compound	case	method	remark	result
H-covered Si(110) with one adatom bound to each topmost Si	etch step (*Si)(*SiH)2Si• + SF4(g) → (*Si)(*SiH)2SiF + SF3(g) (the dangling bond taking F from SF4), simulation cell of 1.25 nm²	r2SCAN+rVV10	-	change in the cell's outward dipole (at the transition state, from the surface before the step) -0.31 e Å; Hirshfeld charge of the reacting Si atom (at the transition state) 0.08 e; Hirshfeld charge of the reacting S atom (at the transition state) 0.45 e; Hirshfeld charge of the reacting F atom (at the transition state) -0.19 e
Ge(111), with one H on each top Ge atom	etch step (*Ge)SiBr3 + HF(g) + H2O(g) → *GeH + H2O(g) + SiBr3F(g) (HF breaking the last Si-Ge back bond, with H2O as the proton's relay), 1.25 nm² cell	r2SCAN+rVV10	the saddle covers only a later part of the step	change in the cell's outward dipole (at the transition state, from the surface before the step) 0.31 e Å; Hirshfeld charge of the reacting Ge atom (at the transition state) -0.08 e; Hirshfeld charge of the reacting Si atom (at the transition state) 0.33 e; Hirshfeld charge of the reacting F atom (at the transition state) -0.18 e; Hirshfeld charge of the reacting O atom (at the transition state) -0.08 e